Simulation summary

| Crystal | Case | Functional | Remark | Equilibrium charge state for E<sub>F</sub> = E<sub>VBM</sub> of a-InGaZnO<sub>4</sub> [e] | Equilibrium charge state at E<sub>F</sub> = E<sub>C</sub> in a-InGaZnO<sub>4</sub> [e] |
|---|---|---|---|---|---|
| N-decorated O vacancy near the interface of amorphous Al<sub>2</sub>O<sub>3</sub> on amorphous InGaZnO<sub>4</sub> | 2.0 Å from interface 1 on the amorphous Al<sub>2</sub>O<sub>3</sub> side | HISS | one site in one model; shallow levels aren't counted; includes a wider rearrangement of the stack | 3 | -1 |
| S-decorated O vacancy near the interface of amorphous SiO<sub>2</sub> on amorphous InGaZnO<sub>4</sub> | 1.3 Å from interface 1 on the amorphous InGaZnO<sub>4</sub> side | HISS | one site in one model; shallow levels aren't counted; includes a wider rearrangement of the stack | 4 | 0.00 |